Computed values

Crystal & Space group & Functional & Result \\
\hline
Nb$_{5}$SnGe$_{2}$ & I4/mcm & r2SCAN meta-GGA & nearest neighbours (Ge–Ge) 2.64 Å; nearest neighbours (Nb–Ge) 2.65 Å; nearest neighbours (Nb–Sn) 2.86 Å \\
ThPdP2 & I-4m2 & r2SCAN meta-GGA & nearest neighbours (P–P) 2.23 Å; nearest neighbours (Pd–P) 2.40 Å; nearest neighbours (Th–P) 3.08 Å \\
Sc$_{5}$NbCo$_{6}$ & Immm & r2SCAN meta-GGA & nearest neighbours (Nb–Co) 2.61 Å; nearest neighbours (Sc–Co) 2.68 Å \\
LiBaIrF6 & P312 & r2SCAN meta-GGA & nearest neighbours (Ir–F) 2.02 Å; nearest neighbours (Li–F) 2.06 Å; nearest neighbours (Ba–F) 2.59 Å \\
ScAgIn & P63/mmc & r2SCAN meta-GGA & nearest neighbours (Ag–In) 2.74 Å; nearest neighbours (Sc–Ag) 3.17 Å \\
Sc$_{6}$HfZr$_{2}$ & C2/m & r2SCAN meta-GGA & nearest neighbours (Sc–Zr) 3.16 Å; nearest neighbours (Sc–Hf) 3.18 Å \\
C11H14N2O5 & P-1 & r²SCAN+rVV10 & nearest neighbours (H–N) 1.01 Å; nearest neighbours (C–H) 1.08 Å; nearest neighbours (C–O) 1.22 Å; nearest neighbours (O–N) 1.23 Å; nearest neighbours (C–C) 1.37 Å \\
AcOsAl$_{4}$Si$_{2}$ & P4/mmm & r2SCAN meta-GGA & nearest neighbours (Si–Si) 2.38 Å; nearest neighbours (Os–Al) 2.53 Å; nearest neighbours (Ac–Si) 3.25 Å \\
La$_{12}$Co$_{5}$Sn & Immm & r2SCAN meta-GGA & nearest neighbours (La–Co) 2.51 Å; nearest neighbours (La–Sn) 3.54 Å \\
BaAgMnSe3 & P21/m & r2SCAN meta-GGA & nearest neighbours (Mn–Se) 2.50 Å; nearest neighbours (Ag–Se) 2.61 Å; nearest neighbours (Ba–Se) 3.28 Å \\
Ca$_{3}$Zn$_{3}$Ga$_{8}$ & Immm & r2SCAN meta-GGA & nearest neighbours (Ga–Ga) 2.57 Å; nearest neighbours (Zn–Ga) 2.62 Å; nearest neighbours (Ca–Ga) 3.08 Å \\
Rb$_{2}$S$_{5}$ & P2$_{1}$2$_{1}$2$_{1}$ & r²SCAN+rVV10 & nearest neighbours (S–S) 2.05 Å; nearest neighbours (Rb–S) 3.27 Å \\
RbMgPO$_{4}$ & Pna2$_{1}$ & r2SCAN meta-GGA & nearest neighbours (P–O) 1.53 Å; nearest neighbours (Mg–O) 1.91 Å; nearest neighbours (Rb–O) 2.87 Å \\
CuMnPdO4 & Imma & r²SCAN+U & nearest neighbours (Cu–O) 1.96 Å; nearest neighbours (Mn–O) 1.97 Å; nearest neighbours (Pd–O) 2.04 Å \\
MgNiNpO$_{6}$ & C2/c & r²SCAN+U & nearest neighbours (Ni–O) 1.87 Å; nearest neighbours (Np–O) 1.96 Å; nearest neighbours (Mg–O) 2.09 Å \\
Ba$_{3}$La$_{2}$(CO$_{3}$)$_{5}$F$_{2}$ & C2/m & r2SCAN meta-GGA & nearest neighbours (C–O) 1.28 Å; nearest neighbours (La–F) 2.39 Å; nearest neighbours (Ba–O) 2.68 Å \\
CrCo2Ni6 & Fmmm & r2SCAN meta-GGA & nearest neighbours (Co–Co) 2.39 Å; nearest neighbours (Co–Ni) 2.44 Å; nearest neighbours (Ni–Ni) 2.46 Å; nearest neighbours (Cr–Ni) 2.48 Å \\
La3Cu6Ga5 & Immm & r2SCAN meta-GGA & nearest neighbours (Cu–Ga) 2.52 Å; nearest neighbours (La–Cu) 2.99 Å \\
Sr3Ac2UP6 & C2/m & r²SCAN+rVV10 & nearest neighbours (U–P) 2.71 Å; nearest neighbours (Sr–P) 3.05 Å; nearest neighbours (Ac–P) 3.07 Å \\
LaCeSbBr2 & P3m1 & r²SCAN+rVV10 & nearest neighbours (Ce–Br) 3.08 Å; nearest neighbours (La–Br) 3.11 Å; nearest neighbours (Ce–Sb) 3.15 Å \\
Fe4Ni3 & P6/mmm & r2SCAN meta-GGA & nearest neighbours (Fe–Fe) 2.20 Å; nearest neighbours (Ni–Ni) 2.28 Å; nearest neighbours (Fe–Ni) 2.55 Å \\
C$_{17}$H$_{15}$N$_{3}$ & P-1 & r²SCAN+rVV10 & nearest neighbours (C–H) 1.08 Å; nearest neighbours (C–N) 1.16 Å; nearest neighbours (C–C) 1.38 Å \\
La$_{4}$PtBr$_{5}$ & P-1 & r²SCAN+rVV10 & nearest neighbours (La–Pt) 2.72 Å; nearest neighbours (La–Br) 3.05 Å \\
LaAg$_{3}$Zn$_{2}$ & P6/mmm & r2SCAN meta-GGA & nearest neighbours (Ag–Zn) 2.70 Å; nearest neighbours (La–Zn) 3.28 Å \\